First-principles data

When Sr2EuCu2NbO8 (I4/mcm) is calculated with r²SCAN, the in-plane (ab) hole effective mass is 0.54 mₑ. When NbPt6Cu (P4/mmm) is calculated with r²SCAN, the computed band gap E_g is 0.0 eV. We ran r²SCAN on CaHf2Pt2 intermetallic (I4/mmm) and found that its calcium 3d density of states at the Fermi energy per eV per calcium atom is 0.33, its hafnium 5d density of states at the Fermi energy per eV per hafnium atom is 0.41 and its platinum 5d density of states at the Fermi energy per eV per platinum atom is 0.085. We ran r²SCAN on V2WPt8 intermetallic (C2/m) and found that its V_zz(V) is 1.72 ×10²¹ V/m², its electric field gradient asymmetry η at the vanadium nucleus is 0.92, its magnitude of C_Q(V) is 2.16 MHz, its highest nuclear quadrupole resonance frequency of vanadium is 0.421 MHz, its V_zz(W) is -2.47 ×10²¹ V/m² and its electric field gradient asymmetry η at the tungsten nucleus is 0.02.